Calculated properties

PBEsol+SOC gives cubic LaScAl2 (No. 225) (at the lattice parameters of LaScZn2) an electronic density of states near the Fermi level (within about 0.2 eV) of 0.435 states/eV per atom and a mean Fermi speed of 4.256 10⁵ m/s.